When the Na-Zr-Al compound NaZrAl4 (space group Pm) is calculated with DFT-PBEsol, the ⟨d_NN⟩ (Zr site, 14-fold coordination) is 3.156 angstrom. We ran DFT-PBEsol on ZrNb (space group P21/m) and found that its ⟨d_NN⟩ (Zr site, 14-fold coordination) is 3.158 angstrom.